1. Sn substituting for Ru at the Σ5 (310)[001] symmetric tilt grain boundary in CsCl-type RuAl, 1.18 solute atoms per nm²: r2SCAN (remark: not checked against measurements) segregation energy at the most favorable site relative to the corresponding bulk RuAl site, negative if segregating -0.97 eV
2. Ge–O bond cleavage in Ge(OH)₂F-OGe(OH)₃ (a cluster model of GeO₂) by H₃PO₄ in aqueous solution, 3 additional explicit water molecules, 1 M etchant, associative mechanism: ωB97M-V/C-PCM//B3LYP-D4 (remark: this method missed its lab check) free energy of the pre-reaction complex with respect to the isolated reactants at 25 °C 2.5 kJ/mol, ΔG‡(TS1) vs. separated reactants (Ge–O formation, 25 °C) -2.9 kJ/mol, Gibbs energy change from the separated reactants to the first intermediate (adduct) at 25 °C -15.5 kJ/mol, relative free energy of the second transition structure (H transfer) at 25 °C, with the sum of the isolated reactants set to zero 20.7 kJ/mol, ΔG(separated reactants → adduct Int2) at 25 °C -0.7 kJ/mol, G_rel of the 3rd TS (Ge-O bond-breaking step, T = 25 °C, zero at isolated reactants) 43.7 kJ/mol
3. aluminum nitride, nitrogen-on-aluminum antisite defect, charge +1, spin 1/2, about Cs symmetry, nucleus: Al with 4 N at 1.86 to 1.98 Å, 2.85 Å from the atom with the most spin, mean of 2 alike: DD-PBE0 on HSE06 geometries ²⁷Al quadrupolar coupling constant 7.96 MHz, local spin population from Voronoi analysis 0.007 electrons
4. InGaZnO₄ (amorphous, bare surface), Pt atom (bonded to 8 C) of intact adsorbed Pt(MeCp)Me3, coverage = 0.86/nm2: PBEsol ΔSCF on r2SCAN+rVV10 geometries (remark: not checked against measurements; one small patch, and a learned potential made the glass; less sure for a transition metal in a compound) core-level Pt 4f7/2 binding-energy shift (relative to Pt bonded to 8 C in gaseous Pt(MeCp)Me3) 0.58 eV
5. reaction Cu(hfac)(vtms)* → Cu(CF3C(O)CC(CF3)O)(vtms)* + H* on Al-terminated θ-CuAl2(001) precovered with 15.9 Al per nm², 1.83 nm² cell, hfac: hexafluoroacetylacetonate, vtms: vinyltrimethylsilane, SiC5H12: harmonic transition-state theory on rev-vdW-DF2 (remark: this method missed its lab check on clean surfaces' barriers; the barrier may be far too high, as the path may not begin at the reactant's lowest pose; may be too fast, as any rise to the separated fragments isn't counted) log10 γ at 300 °C, γ = reaction probability per gas-surface collision -0.9
6. La,Ce-codoped polar orthorhombic (Pca2_1) Hf₀.₅Zr₀.₅O₂ with La on 6.25% and Ce on 3.12% of the cation sites and compensating vacancies on 1.56% of the O sites, σ = 0, Zr₁₅Hf₁₄La₂CeO₆₃ SQS (one configuration), monodomain, direction 1 = longest axis, direction 3 = +P defined from the fluorite structure: r2SCAN (remark: not checked against measurements) C11 327 GPa, C22 363 GPa, C33 370 GPa, C23 126 GPa, C13 106 GPa, C12 128 GPa
7. V_O defect in the interface region of SiO₂ on Si(111), 2-coordinated site (all Si) in amorphous SiO₂, 2.5 Å away from interface 2: HSE06 (remark: one site in one model; shallow levels aren't counted) stable defect charge state q from VBM to CBM of Si 0.00 e
8. a-HfO₂ with 6.7 F/nm², ligand transfer F* + In(CH3)3 → CH3* + InF(CH3)2, which hands CH3 to a top Hf atom (originally bonded to 5 F and 1 O), 1.19 nm² supercell: HSE06-D3(BJ)//r2SCAN+rVV10 (remark: r2SCAN+rVV10 missed its lab check on barriers; a higher saddle may lie on the way; a lower path may exist; one patch of a glass that a learned potential made; the barrier may be largely the molecule's release from another site; the ligand ends on another atom; the surface is metastable, as it has a lower form) overall activation energy with desorption included, taken as the largest climb from any state to a later one 2.42 eV
9. transition state for diffusion of O into the Al-terminated γ-TiAl(110) surface, indices of the four-atom cell, the most weakly bound atom of an adsorbed layer of 4.4 O atoms/nm² (3 per cell), with the others left on the surface, between its most stable site on the surface and that up to 2.15 Å deep: rev-vdW-DF2 smaller of the two oxygen normal-mode frequencies transverse to the reaction path with the host immobilized 440 1/cm, upper transverse-mode frequency of oxygen in the rigid-lattice approximation 623 1/cm
10. vanadium–technetium neutral-atom pair in isolation, collision treated classically, repulsive wall only, lowest state found, as a function of relative translational energy: scalar-relativistic LDA (remark: not checked against measurements) diffusion cross section at 100 eV 3.43 Å², diffusion cross section at 300 eV 2.30 Å², diffusion cross section at 1000 eV 1.33 Å², diffusion cross section at 3000 eV 0.686 Å²
11. NdLuO3 in Pnma: r2SCAN+rVV10 with PBEsol's Born charges and ε∞ ε_s (at 0 K) 24.5
12. diamond (carbon), complex formed by a carbon vacancy and hydrogen at an interstitial site, charge -1, spin 1, about C3v symmetry, nucleus: C with 4 C at 1.53 to 1.54 Å, 2.43 Å from the atom with the most spin, mean of 3 alike: r2SCAN on HSE06 geometries (remark: in a test radical the isotropic part was over 25% off the all-electron value) A_iso(¹³C) 14.4 MHz, dipolar part of the ¹³C hyperfine interaction, (A∥ − A_iso)/2 1.92 MHz